Computed values

According to r2SCAN-D4/SMD//B3LYP-D4, the aqueous cleavage of the Si-N bond of Si(OH)3-NHSiH3 (a cluster model of silicon nitride) by OH⁻ with N(CH3)4⁺ (3 further explicit waters, etchant at 1 mol/L, its parts already together, an alternative to the lowest path found, associative path) (remark: this method missed its lab check; ωB97M-V's Si-N barriers are far below those from measured etch rates) has a ΔG‡(25 °C, largest rise from reactants or any earlier minimum) of 63.5 kJ mol⁻¹.
According to HSE06 hybrid DFT, an As_2O≡Ga• centre near the interface of Al2O3 on cation-terminated In0.5Ga0.5As(001) (bottom cation-terminated (001) In0.5Ga0.5As/Al2O3 interface #2, site 0.3 Å into In0.5Ga0.5As) (remark: one site in one model; one charge is only metastable; its depth differs with its charge; this method failed its lab check on Si and SiC; includes rebonding) has a vertical charge transition level above the In0.5Ga0.5As VBM (charge -1 → 0) of -0.06 eV, a lattice relaxation energy following the vertical -1 → 0 transition of 0.97 eV and a mass-weighted displacement ΔQ between charge states 0 and -1 of 16.7 amu^½ Å.
According to ωB97M-V//r2SCAN+rVV10, CO adsorbed on hydroxylated wurtzite ZnO(10-10), with 3.0 terminal OH, 3.0 bridging OH and 3.0 H2O per nm² (coverage 0.75 per nm², reacted: CHO2 (with OH from the surface, on Zn)) (remark: not checked against measurements; other products may be lower) has a reactive chemisorption energy, gas-phase reference (negative = exothermic) of 0.01 eV.
According to LAK ΔSCF on r2SCAN geometries, an In atom (with a share of the trapped electrons; neighbours O at 2.10, 2.12 and 2.19 Å; nearest metal Zn at 2.53 Å; 1.8 Å from the defect) at an O vacancy (charge 0; the missing O was bonded to 2 In and 1 Zn; nearest metals In at 1.8 Å, Zn at 2.1 Å, In at 2.5 Å, Ga at 3.1 Å and Ga at 3.6 Å) in low-density non-crystalline InGaZnO4 (mass density 5.24 g/cm³) (remark: not checked against measurements; a learned potential made the glass) has an In 3d XPS binding energy shift vs. the mean over In atoms in the defect-free film of 0.08 eV.